Simulation summary

- NaZn2GaTe4 (space group #121): HSE06 E_form -0.62 eV/atom
- InAlO2 (space group #46): r2SCAN+rVV10 E_form -2.29 eV/atom